Calculated properties

* rutile SnO2, -0.8% axial strain in the [110] direction: rigid-ion Morse (force field) total energy per atom referenced to zero strain 0.945 meV atom⁻¹, uniaxial tensile stress (negative in compression) -3.187 GPa
* tetragonal PdPt4Ni3 (I4/mmm), +1% (110) biaxial strain: EAM (force field) total energy per atom referenced to zero strain 2.366 meV atom⁻¹, mean in-plane stress σ∥ (positive = tensile) 2.859 GPa